Relaxed structures from a DFT study of interstitial O near the interface of Al2O3 on cation-terminated In0.5Ga0.5As(001)

They can include metastable forms and reference structures, such as a clean host or a free molecule. Learned potentials proposed many of the starting structures, and made any amorphous part.

A periodic cell (Al58As48Ga28H2In28O99, charge +1, net moment 1 μB), relaxed in r2SCAN:
263
Lattice="11.849 0 0 0 11.7451 0 0.4268 0.5867 31.418" pbc="T T T"
Ga 9.066 3.038 0.142
In 6.48 5.452 0.054
Ga 2.593 3.317 0.237
In 11.523 6.361 0.287
Ga 8.55 8.925 0.28
In 6.014 11.738 0.373
Ga 2.921 9.184 0.842
O 9.347 10.497 0.901
As 4.331 4.647 1.547
As 7.61 1.67 1.623
As 10.225 4.604 1.697
As 7.441 7.282 1.747
As 1.616 7.395 1.757
As 1.646 1.653 1.869
As 4.367 10.649 2.045
As 10.636 10.949 1.956
In 5.913 3.158 3.074
In 11.867 3.193 3.191
Ga 8.855 5.989 3.241
Ga 3.124 6.068 3.213
In 6.001 8.948 3.204
In 0.088 8.965 3.217
Ga 8.998 0.455 3.33
Ga 2.949 0.294 3.447
As 1.695 4.624 4.641
As 10.257 7.533 4.636
As 7.646 10.504 4.592
As 4.421 1.757 4.735
As 7.483 4.565 4.694
As 4.352 7.597 4.716
As 10.306 1.86 4.822
As 1.58 10.488 4.769
In 6.03 0.207 6.122
In 0.083 6.114 6.11
Ga 8.951 9.055 6.126
In 11.866 0.269 6.219
Ga 3.032 3.204 6.179
Ga 8.883 3.238 6.248
In 5.963 6.115 6.163
Ga 2.995 9.054 6.204
As 1.664 1.736 7.634
As 4.378 4.66 7.648
As 10.312 4.695 7.633
As 1.636 7.581 7.638
As 7.577 7.606 7.604
As 4.396 10.529 7.614
As 10.28 10.508 7.636
As 7.566 1.694 7.656
Ga 8.939 0.236 9.116
Ga 3.036 0.263 9.087
In 5.98 3.191 9.117
In 11.9 3.197 9.109
Ga 3.016 6.123 9.097
Ga 8.96 6.165 9.087
In 5.976 9.059 9.103
In 11.887 9.057 9.109
As 7.602 4.69 10.547
As 1.646 10.545 10.539
As 4.384 1.725 10.572
As 10.317 1.705 10.573
As 1.638 4.694 10.564
As 4.395 7.561 10.566
As 10.317 7.58 10.593
As 7.579 10.518 10.577
In 6.03 0.297 12.039
Ga 3.01 3.223 11.995
Ga 8.973 3.227 12.009
Ga 2.99 9.037 11.966
Ga 8.937 9.037 12.036
In 11.922 0.249 12.071
In 6.029 6.138 12.074
In 11.921 6.136 12.1
As 4.378 10.498 13.359
As 1.64 1.816 13.48
As 7.617 1.812 13.49
As 4.397 4.649 13.481
As 1.654 7.647 13.55
As 10.296 10.482 13.494
As 10.342 4.632 13.551
As 7.634 7.584 13.579
Ga 3.062 12.018 14.743
Ga 8.986 0.298 14.89
Ga 3.047 6.125 14.929
In 5.976 9.143 14.902
In 5.956 3.196 15.009
In 11.926 3.217 15.11
Ga 9.002 6.062 15.065
In 11.795 8.998 15.067
As 1.599 10.707 16.204
As 4.495 1.464 16.326
As 7.463 10.766 16.308
As 4.49 7.566 16.381
As 10.368 1.58 16.497
As 7.633 4.544 16.527
As 1.77 4.714 16.483
As 10.37 7.438 16.679
Ga 2.894 9.063 17.404
Ga 8.762 9.121 17.509
Ga 3.083 2.918 17.619
In 6.423 6.462 17.789
In 0.438 0.496 18.019
Ga 8.885 2.83 17.998
O 1.524 8.01 18.152
In 6.1 0.402 18.276
In 0.487 6.198 18.291
O 7.384 8.175 18.404
O 1.637 2.136 18.58
O 7.873 1.499 18.923
O 4.362 3.341 18.929
H 9.655 3.722 19.007
O 2.819 10.035 19.081
O 8.767 10.17 19.138
O 3.422 6.041 19.496
O 4.355 0.713 19.588
Al 1.364 8.991 19.59
O 5.743 10.258 19.678
O 0.768 4.649 19.757
Al 4.622 4.848 19.77
O 6.115 5.839 19.788
Al 7.239 9.312 19.773
O 11.513 9.35 19.845
O 11.69 11.774 19.952
Al 1.186 2.976 20.063
Al 10.217 10.658 20.132
Al 4.057 10.799 20.131
O 11.828 6.986 20.483
Al 4.407 2.259 20.56
Al 8.06 1.479 20.742
O 11.504 2.521 20.813
O 6.316 2.2 20.896
O 2.305 8.335 20.943
Al 3.152 6.835 20.976
O 9.62 0.508 21.119
O 2.641 2.954 21.078
Al 0.517 5.537 21.242
O 7.241 8.229 21.217
O 4.81 4.036 21.358
Al 6.253 6.724 21.351
Al 11.04 8.364 21.351
O 8.609 3.11 21.492
O 9.626 9.585 21.453
Al 11.462 0.862 21.623
O 3.227 10.64 21.788
Al 10.338 3.304 21.935
Al 6.755 3.699 21.892
O 7.392 11.925 21.917
O 2.184 5.686 21.984
O 4.606 6.959 21.977
O 4.341 1.221 22.161
O 11.019 4.924 22.226
O 1.282 0.94 22.375
Al 3.124 4.097 22.424
O 6.995 5.452 22.35
O 9.93 7.409 22.482
Al 8.531 8.573 22.524
O 0.385 9.071 22.528
Al 2.202 9.269 22.458
Al 6.027 1.107 22.576
Al 9.026 11.479 22.804
Al 2.908 12.13 22.803
O 10.906 11.462 23.045
O 11.044 2.33 23.247
O 6.573 2.711 23.348
Al 10.354 6.041 23.48
O 1.648 3.762 23.594
O 2.939 8.129 23.629
O 4.22 4.789 23.666
O 8.593 9.969 23.715
Al 1.068 2.076 23.778
Al 3.859 6.59 23.761
Al 11.862 10.246 23.819
O 7.65 7.689 23.875
O 8.87 1.15 23.964
Al 7.399 5.97 24.021
O 1.849 10.364 24.062
O 9.04 5.161 24.239
O 6.185 0.472 24.346
O 2.823 1.335 24.332
O 11.827 6.386 24.421
Al 7.362 1.777 24.59
Al 1.231 5.112 24.714
O 5.297 6.806 24.77
Al 10.349 1.653 24.892
Al 8.242 8.935 25.144
Al 2.475 9.019 25.089
O 12.125 1.446 25.229
Al 5.093 4.77 25.223
O 6.869 4.812 25.247
O 2.689 5.934 25.237
O 11.085 9.555 25.24
O 6.412 9.564 25.452
O 9.547 7.545 25.576
Al 8.581 4.11 25.707
Al 11.494 7.782 25.702
Al 3.693 1.567 25.849
O 10.267 3.323 25.775
Al 6.055 11.251 25.81
O 4.623 3.139 25.948
Al 5.471 8.154 25.916
O 7.842 2.498 26.081
O 1.334 8.336 26.208
O 3.813 8.809 26.207
O 1.059 4.33 26.308
O 9.784 12.207 26.302
O 4.572 11.899 26.512
Al 10.373 10.479 26.718
Al 0.754 1.067 26.849
O 8.698 9.648 26.767
O 4.602 5.456 26.932
Al 2.681 5.153 26.968
Al 9.503 6.582 27.047
O 11.26 6.553 27.031
O 2.397 1.583 27.098
Al 11.447 3.641 27.08
O 6.684 7.509 27.13
O 12.155 11.181 27.07
O 6.92 12.027 27.179
O 8.807 4.991 27.263
Al 8.458 1.202 27.371
Al 2.706 8.157 27.602
Al 4.882 3.771 27.709
O 11.54 2.049 27.892
O 2.062 6.497 27.968
Al 7.881 8.699 28.107
O 3.121 3.9 28.197
Al 5.689 6.374 28.16
O 10.977 9.372 28.198
Al 5.378 0.553 28.278
O 4.891 2.22 28.44
Al 0.409 6.173 28.4
O 4.324 7.718 28.411
O 8.879 2.599 28.535
O 6.34 4.633 28.462
O 9.049 7.362 28.51
Al 0.442 10.422 28.624
Al 3.072 2.068 28.72
Al 8.071 4.162 28.719
O 11.767 4.495 28.666
O 2.057 9.568 28.673
O 6.492 9.7 28.745
O 9.085 11.947 28.867
O 3.709 11.986 29.096
Al 10.425 1.368 29.211
Al 10.263 8.342 29.482
Al 5.363 8.595 29.543
Al 7.717 10.926 29.603
O 11.686 7.151 29.67
O 8.777 9.429 29.652
Al 3.109 10.526 29.737
O 11.723 11.759 29.714
O 6.443 12.216 29.723
O 6.251 7.071 29.806
O 1.715 2.182 29.894
Al 0.56 3.528 30.015
O 8.321 4.647 30.454
O 10.86 2.632 30.57
O 4.276 9.469 30.582
H 4.045 3.249 30.677
O 1.408 4.658 31.077
O 2.174 10.801 31.204
O 10.508 8.52 31.279
In 0.956 0.744 31.369
O 7.452 10.573 31.371

A periodic cell (Al58As48Ga28H2In28O99, charge +2), relaxed in r2SCAN:
263
Lattice="11.849 0 0 0 11.7451 0 0.4268 0.5867 31.418" pbc="T T T"
In 6.482 5.42 0.032
Ga 9.075 3.024 0.137
Ga 2.582 3.296 0.203
In 11.524 6.362 0.282
Ga 8.538 8.905 0.27
In 6.03 11.734 0.366
Ga 2.939 9.186 0.839
O 9.287 10.425 1.047
As 7.638 1.65 1.635
As 4.339 4.616 1.556
As 10.233 4.599 1.692
As 7.425 7.254 1.743
As 1.635 7.386 1.747
As 1.649 1.656 1.874
As 4.382 10.652 2.046
As 10.666 10.919 1.959
In 5.943 3.141 3.077
In 11.869 3.193 3.191
Ga 8.856 5.971 3.231
Ga 3.138 6.056 3.209
In 0.131 8.94 3.236
In 6.02 8.955 3.2
Ga 9.044 0.431 3.339
Ga 2.967 0.306 3.441
As 1.704 4.622 4.639
As 10.258 7.532 4.623
As 7.662 10.499 4.603
As 4.436 1.762 4.742
As 7.492 4.559 4.702
As 4.364 7.593 4.708
As 10.319 1.866 4.835
As 1.597 10.491 4.769
In 6.045 0.203 6.121
In 0.099 6.108 6.109
Ga 8.964 9.049 6.132
In 11.879 0.269 6.218
Ga 3.044 3.204 6.185
In 5.972 6.112 6.16
Ga 3.017 9.041 6.205
Ga 8.894 3.238 6.255
As 1.669 1.742 7.636
As 4.378 4.671 7.65
As 10.312 4.713 7.633
As 1.635 7.589 7.633
As 7.578 7.609 7.603
As 4.399 10.535 7.612
As 10.285 10.514 7.635
As 7.567 1.699 7.658
Ga 8.944 0.241 9.117
Ga 3.041 0.265 9.091
In 5.987 3.196 9.119
In 11.911 3.206 9.107
Ga 3.02 6.126 9.105
Ga 8.963 6.174 9.097
In 5.985 9.063 9.105
In 11.892 9.064 9.113
As 7.596 4.705 10.547
As 1.642 10.559 10.54
As 4.38 1.741 10.571
As 10.313 1.725 10.566
As 1.632 4.71 10.566
As 4.388 7.579 10.561
As 10.313 7.598 10.593
As 7.576 10.534 10.575
In 6.031 0.31 12.043
Ga 3.011 3.233 12.003
Ga 8.972 3.24 12.014
Ga 2.986 9.048 11.974
Ga 8.934 9.051 12.043
In 11.92 0.267 12.073
In 6.029 6.153 12.078
In 11.918 6.151 12.107
As 4.37 10.518 13.354
As 1.629 1.838 13.481
As 7.61 1.831 13.488
As 4.389 4.671 13.48
As 10.29 10.504 13.491
As 10.332 4.653 13.551
As 7.625 7.605 13.578
As 1.645 7.665 13.551
Ga 3.055 0.288 14.748
Ga 8.981 0.318 14.897
Ga 3.04 6.142 14.939
In 5.971 9.164 14.907
In 5.954 3.216 15.015
In 11.92 3.238 15.119
Ga 8.996 6.08 15.075
In 11.788 9.017 15.074
As 1.593 10.723 16.203
As 4.491 1.48 16.318
As 7.455 10.787 16.307
As 4.486 7.585 16.379
As 10.364 1.599 16.496
As 7.627 4.563 16.53
As 1.763 4.731 16.489
As 10.366 7.456 16.679
Ga 2.889 9.078 17.407
Ga 8.755 9.137 17.514
Ga 3.08 2.926 17.625
In 6.414 6.477 17.797
In 0.434 0.504 18.027
Ga 8.882 2.84 18.008
O 1.517 8.027 18.147
In 6.098 0.412 18.295
In 0.494 6.211 18.315
O 7.377 8.191 18.402
O 1.633 2.144 18.576
O 7.876 1.505 18.923
O 4.362 3.348 18.925
H 9.648 3.744 19.007
O 2.816 10.047 19.079
O 8.763 10.183 19.136
O 3.415 6.045 19.493
O 4.347 0.722 19.579
Al 1.362 9.004 19.592
O 5.743 10.274 19.676
O 0.768 4.649 19.76
Al 4.617 4.853 19.771
O 6.109 5.847 19.787
Al 7.237 9.322 19.78
O 11.508 9.352 19.843
O 11.688 11.777 19.951
Al 1.183 2.977 20.067
Al 10.214 10.662 20.135
Al 4.054 10.808 20.133
O 11.823 6.983 20.475
Al 4.405 2.263 20.563
Al 8.059 1.48 20.746
O 11.498 2.522 20.808
O 6.313 2.198 20.892
O 2.302 8.338 20.938
Al 3.149 6.837 20.976
O 9.619 0.507 21.119
O 2.641 2.954 21.076
Al 0.514 5.537 21.247
O 7.235 8.232 21.216
Al 11.035 8.363 21.348
O 4.809 4.035 21.355
Al 6.25 6.726 21.355
O 9.619 9.582 21.447
O 8.606 3.109 21.49
Al 11.456 0.867 21.63
O 3.224 10.639 21.785
Al 10.335 3.305 21.935
Al 6.751 3.698 21.892
O 7.39 11.921 21.914
O 2.182 5.687 21.983
O 4.602 6.958 21.976
O 4.339 1.214 22.154
O 11.016 4.924 22.227
O 6.992 5.449 22.347
O 1.281 0.94 22.372
Al 3.119 4.097 22.425
O 9.929 7.407 22.478
Al 8.528 8.57 22.523
O 0.382 9.068 22.523
Al 2.199 9.267 22.458
Al 6.024 1.101 22.576
Al 9.023 11.476 22.806
Al 2.905 12.127 22.802
O 10.902 11.458 23.045
O 11.041 2.322 23.239
O 6.569 2.706 23.345
Al 10.351 6.042 23.483
O 1.644 3.761 23.592
O 2.936 8.125 23.628
O 4.217 4.785 23.664
O 8.592 9.964 23.713
Al 1.069 2.074 23.777
Al 3.856 6.587 23.762
Al 11.86 10.241 23.817
O 7.648 7.684 23.872
O 8.865 1.148 23.964
Al 7.397 5.965 24.02
O 1.846 10.361 24.06
O 9.038 5.155 24.236
O 6.182 0.468 24.344
O 2.822 1.334 24.329
O 11.826 6.384 24.42
Al 7.357 1.774 24.589
Al 1.229 5.111 24.713
O 5.295 6.799 24.77
Al 10.347 1.646 24.888
Al 8.24 8.929 25.14
Al 2.474 9.016 25.088
O 12.124 1.444 25.226
Al 5.092 4.765 25.221
O 6.867 4.805 25.245
O 2.688 5.93 25.238
O 11.084 9.549 25.237
O 6.411 9.557 25.451
O 9.545 7.538 25.573
Al 8.579 4.104 25.703
Al 11.494 7.778 25.701
Al 3.693 1.562 25.845
O 10.265 3.315 25.771
Al 6.053 11.244 25.807
O 4.622 3.133 25.947
Al 5.469 8.149 25.913
O 7.838 2.491 26.083
O 1.333 8.333 26.21
O 3.812 8.804 26.207
O 1.058 4.325 26.306
O 9.785 12.202 26.3
O 4.572 11.896 26.511
Al 10.372 10.473 26.713
Al 0.754 1.06 26.844
O 8.697 9.641 26.765
O 4.601 5.447 26.933
Al 2.68 5.146 26.967
O 11.258 6.548 27.03
Al 9.502 6.574 27.043
O 2.396 1.575 27.095
Al 11.445 3.635 27.074
O 6.682 7.502 27.129
O 12.154 11.175 27.067
O 6.92 12.017 27.179
O 8.807 4.982 27.26
Al 8.456 1.193 27.365
Al 2.705 8.149 27.6
Al 4.88 3.763 27.708
O 11.548 2.045 27.894
O 2.061 6.489 27.969
Al 7.88 8.689 28.1
O 3.117 3.891 28.198
Al 5.686 6.366 28.156
O 10.976 9.363 28.193
Al 5.377 0.548 28.274
O 4.891 2.214 28.443
Al 0.407 6.166 28.396
O 4.323 7.711 28.411
O 8.886 2.589 28.534
O 6.341 4.625 28.464
O 9.046 7.353 28.508
Al 0.442 10.412 28.617
Al 3.072 2.056 28.715
Al 8.072 4.15 28.71
O 11.761 4.489 28.663
O 2.055 9.56 28.677
O 6.493 9.691 28.743
O 9.083 11.938 28.864
O 3.709 11.979 29.093
Al 10.421 1.363 29.199
Al 10.262 8.333 29.475
Al 5.363 8.587 29.54
Al 7.715 10.917 29.591
O 11.685 7.144 29.669
O 8.779 9.42 29.65
Al 3.11 10.52 29.735
O 11.717 11.747 29.712
O 6.444 12.21 29.721
O 6.248 7.06 29.807
O 1.726 2.175 29.908
Al 0.558 3.515 30.002
O 8.323 4.628 30.453
O 10.862 2.619 30.57
O 4.281 9.464 30.582
H 4.07 3.263 30.665
O 1.401 4.645 31.073
O 2.187 10.801 31.21
O 10.505 8.514 31.278
In 0.946 0.727 31.366
O 7.454 10.565 31.362

A periodic cell (Al58As48Ga28H2In28O99), relaxed in r2SCAN:
263
Lattice="11.849 0 0 0 11.7451 0 0.4268 0.5867 31.418" pbc="T T T"
In 0.469 0.146 0.061
Ga 9.127 3.196 0.12
In 0.056 6.231 0.111
O 7.919 10.654 0.085
Ga 2.677 3.382 0.239
In 6.173 0.117 0.411
Ga 2.975 9.235 0.846
Ga 9.07 9.441 0.851
As 4.441 4.783 1.526
As 7.673 7.53 1.647
As 7.693 1.839 1.659
As 10.33 4.761 1.658
As 1.7 1.733 1.805
As 1.662 7.479 1.814
As 10.639 10.846 1.944
As 4.502 10.678 1.999
In 5.981 3.296 3.08
In 0.077 3.258 3.151
Ga 3.195 6.14 3.208
Ga 8.971 6.144 3.211
In 6.106 8.994 3.225
Ga 9.056 0.406 3.252
In 0.139 9.087 3.29
Ga 3.068 0.405 3.362
As 1.756 4.676 4.63
As 7.689 10.567 4.633
As 4.511 1.837 4.717
As 10.361 1.864 4.736
As 7.596 4.684 4.658
As 4.448 7.643 4.719
As 10.357 7.599 4.69
As 1.747 10.569 4.742
In 6.082 0.276 6.132
In 0.162 6.149 6.127
Ga 9.018 9.109 6.14
In 0.106 0.316 6.152
Ga 3.089 3.254 6.159
Ga 8.974 3.276 6.179
In 6.053 6.163 6.168
Ga 3.103 9.126 6.198
As 1.722 1.778 7.62
As 7.641 1.766 7.633
As 4.443 4.707 7.636
As 10.378 4.718 7.622
As 1.721 7.643 7.626
As 7.644 7.658 7.623
As 4.472 10.589 7.64
As 10.365 10.575 7.616
Ga 3.082 0.307 9.087
Ga 9.008 0.293 9.094
In 6.038 3.233 9.105
In 11.956 3.227 9.102
Ga 3.08 6.17 9.086
Ga 9.02 6.19 9.079
In 6.04 9.103 9.118
In 11.949 9.1 9.091
As 7.651 4.728 10.548
As 1.692 10.585 10.543
As 10.371 1.746 10.578
As 4.435 1.769 10.568
As 1.694 4.733 10.553
As 4.447 7.601 10.572
As 10.374 7.618 10.58
As 7.647 10.571 10.57
In 6.073 0.328 12.031
Ga 3.053 3.258 11.994
Ga 9.012 3.258 12.01
Ga 3.028 9.069 11.967
Ga 8.987 9.071 12.028
In 11.959 0.276 12.076
In 6.069 6.167 12.076
In 11.965 6.164 12.09
As 4.416 10.53 13.357
As 1.676 1.848 13.482
As 7.65 1.842 13.491
As 4.432 4.68 13.489
As 10.335 10.51 13.502
As 10.379 4.666 13.55
As 7.674 7.616 13.576
As 1.688 7.674 13.551
Ga 3.091 0.296 14.745
Ga 9.005 0.316 14.89
Ga 3.069 6.145 14.936
In 6.001 9.159 14.9
In 5.983 3.215 15.016
In 11.946 3.237 15.112
Ga 9.035 6.092 15.068
In 11.822 9.012 15.074
As 1.627 10.724 16.207
As 4.509 1.49 16.335
As 7.474 10.789 16.305
As 4.51 7.583 16.385
As 10.38 1.6 16.499
As 7.662 4.563 16.529
As 1.782 4.734 16.491
As 10.395 7.456 16.688
Ga 2.909 9.072 17.413
Ga 8.767 9.131 17.495
Ga 3.074 2.925 17.627
In 6.426 6.456 17.799
In 0.434 0.494 18.02
Ga 8.89 2.836 18.01
O 1.532 8.024 18.155
In 6.095 0.409 18.286
In 0.515 6.201 18.325
O 7.389 8.179 18.385
O 1.623 2.14 18.58
O 7.867 1.51 18.926
O 4.344 3.344 18.94
H 9.655 3.722 19.027
O 2.828 10.037 19.094
O 8.762 10.182 19.117
O 3.358 6.024 19.516
O 4.346 0.713 19.597
Al 1.37 9.006 19.594
O 5.744 10.265 19.67
O 0.732 4.627 19.774
Al 4.58 4.85 19.79
O 6.068 5.847 19.788
Al 7.238 9.31 19.759
O 11.518 9.345 19.845
O 11.681 11.772 19.951
Al 1.162 2.959 20.075
Al 10.209 10.651 20.128
Al 4.06 10.8 20.149
O 11.803 6.962 20.478
Al 4.394 2.258 20.573
Al 8.041 1.482 20.748
O 11.485 2.505 20.838
O 6.299 2.212 20.895
Al 3.102 6.816 21.004
O 2.276 8.328 20.955
O 9.601 0.495 21.113
O 2.615 2.927 21.084
O 7.21 8.217 21.189
Al 0.467 5.513 21.261
Al 11.025 8.348 21.344
O 4.768 4.027 21.373
Al 6.213 6.72 21.362
O 9.604 9.547 21.408
O 8.595 3.096 21.516
Al 11.453 0.844 21.639
O 3.218 10.621 21.804
Al 6.733 3.69 21.915
O 7.367 11.924 21.905
Al 10.322 3.278 21.975
O 2.134 5.659 22.006
O 4.563 6.925 21.983
O 4.328 1.205 22.166
O 10.975 4.907 22.254
O 1.271 0.914 22.397
Al 3.078 4.066 22.44
O 6.943 5.441 22.357
O 9.909 7.393 22.465
Al 8.508 8.553 22.492
O 0.353 9.053 22.537
Al 2.173 9.253 22.48
Al 6.009 1.086 22.601
Al 9 11.485 22.798
Al 2.9 12.111 22.814
O 10.88 11.435 23.027
O 11.046 2.298 23.275
O 6.543 2.689 23.361
Al 10.289 6.041 23.501
O 1.617 3.726 23.613
O 2.903 8.096 23.636
O 4.167 4.738 23.697
O 8.565 9.962 23.664
Al 1.063 2.028 23.83
Al 3.817 6.548 23.799
O 7.609 7.687 23.823
Al 11.825 10.23 23.835
O 8.851 1.155 23.945
Al 7.268 5.99 24.05
O 1.812 10.325 24.081
O 8.96 5.176 24.248
O 2.813 1.286 24.355
O 11.771 6.367 24.439
O 6.182 12.189 24.36
Al 7.344 1.756 24.603
Al 1.198 5.106 24.714
O 5.301 6.793 24.717
Al 10.337 1.621 24.904
Al 8.184 8.947 25.091
Al 2.417 8.966 25.106
Al 5.046 4.63 25.239
O 6.808 4.763 25.244
O 12.113 1.346 25.266
O 2.642 5.942 25.252
O 11.05 9.575 25.269
O 6.353 9.534 25.376
O 9.481 7.567 25.517
Al 8.552 4.105 25.69
Al 11.415 7.786 25.707
O 10.255 3.313 25.76
Al 6.065 11.212 25.837
Al 3.677 1.456 25.891
Al 5.393 8.148 25.874
O 4.629 3.01 25.966
O 7.84 2.493 26.076
O 1.257 8.298 26.217
O 3.738 8.743 26.229
O 1.046 4.298 26.29
O 9.762 12.204 26.266
O 4.566 11.8 26.526
O 8.585 9.678 26.705
Al 10.323 10.48 26.779
Al 0.716 0.952 26.916
O 4.537 5.35 26.9
Al 2.611 5.118 27.024
Al 9.354 6.617 26.996
O 11.116 6.574 27.032
O 2.373 1.475 27.131
Al 11.445 3.618 27.056
O 6.549 7.451 27.062
O 8.75 4.988 27.238
O 6.937 12.035 27.184
Al 8.468 1.223 27.348
O 12.049 11.121 27.316
Al 2.581 8.108 27.628
Al 4.863 3.659 27.729
O 11.542 2.053 27.883
O 1.875 6.455 28.012
Al 7.59 8.801 28.004
Al 5.595 6.315 28.122
O 3.105 3.811 28.196
O 10.78 9.335 28.211
Al 5.411 12.102 28.335
Al 12.046 6.192 28.428
O 8.79 7.391 28.412
O 4.147 7.527 28.423
O 6.03 9.693 28.405
O 4.923 2.096 28.476
O 6.29 4.596 28.462
O 8.834 2.61 28.565
O 11.755 4.472 28.636
Al 3.082 1.956 28.747
Al 8.037 4.187 28.714
O 1.973 9.499 28.729
O 9.224 11.981 28.775
Al 12.088 10.285 28.956
O 3.718 11.912 29.113
Al 10.478 1.453 29.232
Al 9.923 8.355 29.393
Al 5.18 8.553 29.416
O 8.372 9.405 29.542
O 6.181 7.105 29.732
Al 3.04 10.484 29.742
O 11.246 6.976 29.751
Al 8.066 11.096 29.754
O 11.641 11.875 29.82
O 6.519 11.991 29.809
O 1.754 2.198 29.947
Al 0.622 3.557 29.986
O 8.338 4.745 30.425
O 10.886 2.751 30.573
H 4.12 3.417 30.62
O 4.206 9.398 30.578
O 11.959 9.349 30.725
O 1.471 4.784 30.997
O 10.523 9.066 30.976
O 2.26 10.911 31.259
In 6.986 6.236 31.41
